Simulation summary

- Ti₃S₄F (C2/m): r²SCAN+rVV10 volume 17.8 Å³/atom
- Ba₄Be₄Si₁₉ (P4̄3n): r²SCAN net spin moment 0.00 μ_B/atom